Simulation summary

GaAs (F-43m), ordered alloy with Al substituting for 1 of 4 Ga atoms, Ga3AlAs4 (P-43m), uncharged cell, stretched in the [111] direction with all other strains free to relax by r²SCAN → volume change (at 15% tensile strain) 11.7 %, volume change (at 16.2% tensile strain) 12.9 %, volume change (at 16.9% tensile strain) 13.5 %, volume change (at 17.5% tensile strain) 14.2 %
GaN (P63mc), wurtzite, uniaxial tension along [10-11], all other stress components relaxed by r²SCAN → volume change (at 15% tensile strain) 7.4 %, volume change (at 17.5% tensile strain) 8.7 %, volume change (at 18.8% tensile strain) 9.5 %
Si (Fd-3m), ordered alloy with C substituting for 1 of 32 Si atoms, I-43m Si31C cell, zero net charge, (111)[11-2] shear deformation with all other strains free to relax by r²SCAN → volume change (at 21% shear strain) -1.7 %, volume change (at 24.5% shear strain) -2.4 %, volume change (at 28% shear strain) -3.1 %, volume change (at 31.5% shear strain) -4.0 %, volume change (at 35% shear strain) -4.9 %, volume change (at 38.5% shear strain) -6.0 %
AlN (P63mc), wurtzite structure, in shear on (10-10) along [0001], other stresses relaxed by r²SCAN → volume change (at 21% shear strain) -0.7 %, volume change (at 24.5% shear strain) -1.0 %
CoSi2 (Fm-3m), fluorite structure, uniaxial compression along [100], other stress components relaxed by r²SCAN (remark: past the first instability in r2SCAN) → volume change (at 26% compressive strain) -8.5 %, volume change (at 28% compressive strain) -8.5 %, volume change (at 30% compressive strain) -8.4 %